Calculations on gaseous CoF(CO)2 (name: dicarbonylfluorocobalt) with ωB97X-D3(BJ) yield a Co–F interatomic distance of 1.797 Å, a distance from central Co to ligand C of 1.884 Å, a θ(C–Co–C) of 100 degrees and a bond angle ∠(C–Co–F) of 130 degrees.